Calculated properties

According to transition-state theory on HSE06-D3(BJ)//r2SCAN+rVV10, the reaction Si2H6(g) → Si2H5* + H* (dissociative adsorption; Si2H5 goes to the Ge atom and H to the Si atom) at two neighbouring rebonded atoms at a step's foot (bare Si and bare Ge) on otherwise H-covered Si(001)-(2×1) with SB steps (rebonded) (cell cross-section 4.73 nm² parallel to the surface) (remark: r2SCAN+rVV10 missed its lab check on barriers) has a log10 of the reaction rate per free site in s⁻¹ from the gas at 1 Torr and 800 °C of 4.5, a log10 of the reaction rate per free site in s⁻¹ from the gas at 1 Torr and 1000 °C of 4.1, a log₁₀ of the first-order rate constant for reaction from the adsorbed state, in s⁻¹, at 400 °C of 11.3, a log₁₀ of the first-order rate constant for reaction from the adsorbed state, in s⁻¹, at 600 °C of 11.5, a log₁₀ of the first-order rate constant for reaction from the adsorbed state, in s⁻¹, at 800 °C of 11.7 and a log₁₀ of the first-order rate constant for reaction from the adsorbed state, in s⁻¹, at 1000 °C of 11.7. At the transition-state theory on rev-vdW-DF2//r2SCAN+rVV10 level, the etch step H2O2(g) → OH (on its neighbour Si) + OH (on the site's own Si), with the surface's Si-Si (the named bond) parted, which frees SiF3(OH) (the first reaction of H2O2 near the Si-Si back bond of (*Si)SiF3; once the site has reacted with 2 HF) on H-terminated Si(111) with one H per top-layer Si atom (simulation cell with a 1.15 nm² cross-section parallel to the surface) (remark: r2SCAN+rVV10 missed its lab check on barriers; another bond may react more easily) shows a log10 of the reaction rate per free site (s⁻¹) from the gas at 1 Torr and 25 °C of -4.5, a log10 of the reaction rate per free site (s⁻¹) from the gas at 1 Torr and 250 °C of -1.8, a log10 of the reaction rate per free site (s⁻¹) from the gas at 1 Torr and 600 °C of -0.1, a log10 of the first-order rate constant in s⁻¹ for reaction of the adsorbed reactant at 25 °C of 2.4 and a log10 of the first-order rate constant in s⁻¹ for reaction of the adsorbed reactant at 250 °C of 6.5. According to transition-state theory on rev-vdW-DF2//r2SCAN+rVV10, the reaction N-H* + SiI4 → N-SiI3* + HI (first ligand exchange) on β-Si3N4(0001) with 6.0 NH2 and 6.0 NH per nm² (1.50 nm² cell) (remark: r2SCAN+rVV10 missed its lab check on barriers; a lower path may exist) has a log10 of the reaction rate per free site in s⁻¹ from the gas at 1 Torr and 100 °C of -9.4, a log10 of the reaction rate per free site in s⁻¹ from the gas at 1 Torr and 200 °C of -7.6, a log10 of the reaction rate per free site in s⁻¹ from the gas at 1 Torr and 300 °C of -6.4, a log10 of the reaction rate per free site in s⁻¹ from the gas at 1 Torr and 400 °C of -5.6, a log₁₀ of the first-order rate constant for reaction from the adsorbed state, in s⁻¹, at 100 °C of -1.9 and a log₁₀ of the first-order rate constant for reaction from the adsorbed state, in s⁻¹, at 200 °C of 0.9. According to transition-state theory on RPBE//r2SCAN+rVV10, the reaction O-SiCl3* + H2O → O-SiCl2(OH)* + HCl (co-reactant's ligand exchange; following O-H* + SiCl4 → O-SiCl3* + HCl; the grafted Si is bonded to one O of the surface) on amorphous SiO2 with 4.1 OH per nm² (1.45 nm² cell) (remark: r2SCAN+rVV10 missed its lab check on barriers; a higher saddle may lie on the way; one patch of a glass that a learned potential made) has a log10 of the reaction rate per free site in s⁻¹ from the gas at 1 Torr and 100 °C of -11.0, a log10 of the reaction rate per free site in s⁻¹ from the gas at 1 Torr and 200 °C of -8.5, a log10 of the reaction rate per free site in s⁻¹ from the gas at 1 Torr and 300 °C of -6.9, a log10 of the reaction rate per free site in s⁻¹ from the gas at 1 Torr and 400 °C of -5.8, a log₁₀ of the first-order rate constant for reaction from the adsorbed state, in s⁻¹, at 100 °C of -4.4 and a log₁₀ of the first-order rate constant for reaction from the adsorbed state, in s⁻¹, at 200 °C of -1.3. According to transition-state theory on r2SCAN+rVV10, the reaction H(g) + Cl* → HCl(g) (abstraction by a radical) at a surface Si atom on Cl-covered pseudomorphic Si₀.₇₅Ge₀.₂₅(001)-2×1 with the in-plane lattice of Si, film strain −1.0% (cell cross-section 2.36 nm² parallel to the surface) (remark: this method missed its lab check on barriers; one random arrangement of the alloy) has a log10 of the reaction rate per free site in s⁻¹ from the gas at 1 Torr and 400 °C of 4.5, a log10 of the reaction rate per free site in s⁻¹ from the gas at 1 Torr and 600 °C of 4.9, a log10 of the reaction rate per free site in s⁻¹ from the gas at 1 Torr and 800 °C of 5.2 and a log10 of the reaction rate per free site in s⁻¹ from the gas at 1 Torr and 1000 °C of 5.3. According to transition-state theory on HSE06-D3(BJ)//r2SCAN+rVV10, the ligand transfer O* + COF2 → O-COF* + F*, which hands F to a top Mo atom (originally bonded to 6 O) on clean (010)-oriented α-MoO₃ slab (simulation cell with a 1.29 nm² cross-section parallel to the surface) (remark: not checked against measurements; the slab may be too thin) has a log10 of the reaction rate per free site (s⁻¹) from the gas at 1 Torr and 150 °C of -19.1, a log10 of the reaction rate per free site (s⁻¹) from the gas at 1 Torr and 250 °C of -15.2, a log10 of the reaction rate per free site (s⁻¹) from the gas at 1 Torr and 350 °C of -12.6, a log10 of the first-order rate constant in s⁻¹ for reaction of the adsorbed reactant at 150 °C of -10.3, a log10 of the first-order rate constant in s⁻¹ for reaction of the adsorbed reactant at 250 °C of -6.1 and a log10 of the first-order rate constant in s⁻¹ for reaction of the adsorbed reactant at 350 °C of -3.3. According to transition-state theory on HSE06-D3(BJ)//r2SCAN+rVV10, the etch step (*Ge)2(*GeCl)GeCl + HCl(g) → (*Ge)2GeCl2 + *GeHCl (HCl breaking the Ge-Ge dimer bond) on mono-Cl-terminated Ge(100)-(2×1) (one Cl bonded to each dimer atom) (simulation cell with a 1.28 nm² cross-section parallel to the surface) (remark: r2SCAN+rVV10 missed its lab check on barriers) has a log10 of the reaction rate per free site (s⁻¹) from the gas at 1 Torr and 25 °C of -20.9, a log10 of the reaction rate per free site (s⁻¹) from the gas at 1 Torr and 250 °C of -10.7, a log10 of the reaction rate per free site (s⁻¹) from the gas at 1 Torr and 600 °C of -5.1, a log10 of the first-order rate constant in s⁻¹ for reaction of the adsorbed reactant at 25 °C of -14.6 and a log10 of the first-order rate constant in s⁻¹ for reaction of the adsorbed reactant at 250 °C of -3.4. According to transition-state theory on rev-vdW-DF2//r2SCAN+rVV10, the reaction O-Ta(NtBu)(NEt2)2* + H2O → O-Ta(NtBu)(NEt2)(OH)* + HNEt2 (co-reactant's ligand exchange; following O-H* + Ta(NtBu)(NEt2)3 → O-Ta(NtBu)(NEt2)2* + HNEt2; the grafted Ta is bonded to two O of the surface) on amorphous InGaZnO₄ with an areal OH density of 6.9 groups/nm² (cell cross-section 1.16 nm² parallel to the surface) (remark: r2SCAN+rVV10 missed its lab check on barriers; a higher saddle may lie on the way; one patch of a glass that a learned potential made; the reference surface relaxed to a lower form) has a log10 of the reaction rate per free site in s⁻¹ from the gas at 1 Torr and 200 °C of 3.0, a log10 of the reaction rate per free site in s⁻¹ from the gas at 1 Torr and 300 °C of 2.8, a log10 of the reaction rate per free site in s⁻¹ from the gas at 1 Torr and 400 °C of 2.7, a log₁₀ of the first-order rate constant for reaction from the adsorbed state, in s⁻¹, at 100 °C of 2.8, a log₁₀ of the first-order rate constant for reaction from the adsorbed state, in s⁻¹, at 200 °C of 4.9 and a log₁₀ of the first-order rate constant for reaction from the adsorbed state, in s⁻¹, at 300 °C of 6.3. According to transition-state theory on rev-vdW-DF2//r2SCAN+rVV10, the reaction N-AlCl2* + H → N-AlCl* + HCl (ligand's removal by a hydrogen atom; following N-H* + AlCl3 → N-AlCl2* + HCl; the grafted Al is bonded to one N and two NH2 of the surface) on AlN(101̄0) surface with every top-layer Al capped by one NH₂ and every top-layer N capped by one H (cell cross-section 0.93 nm² parallel to the surface) (remark: not checked against measurements; the products lie above the transition state) has a log10 of the reaction rate per free site in s⁻¹ from the gas at 1 Torr and 100 °C of -2.1, a log10 of the reaction rate per free site in s⁻¹ from the gas at 1 Torr and 200 °C of -0.5, a log10 of the reaction rate per free site in s⁻¹ from the gas at 1 Torr and 300 °C of 0.5 and a log10 of the reaction rate per free site in s⁻¹ from the gas at 1 Torr and 400 °C of 1.2. At the transition-state theory on rev-vdW-DF2//r2SCAN+rVV10 level, the etch step CHF3(g) → CHF2 (on 1 Ir) + F (on 1 Ir) (CHF3 breaking its C-F bond) on bare iridium (111) facet (simulation cell with a 1.02 nm² cross-section parallel to the surface) (remark: not checked against measurements; a structure isn't fully relaxed) shows a log10 of the reaction rate per free site (s⁻¹) from the gas at 1 Torr and 25 °C of -25.5, a log10 of the reaction rate per free site (s⁻¹) from the gas at 1 Torr and 250 °C of -13.4, a log10 of the reaction rate per free site (s⁻¹) from the gas at 1 Torr and 600 °C of -6.6, a log10 of the first-order rate constant in s⁻¹ for reaction of the adsorbed reactant at 25 °C of -17.6 and a log10 of the first-order rate constant in s⁻¹ for reaction of the adsorbed reactant at 250 °C of -4.7.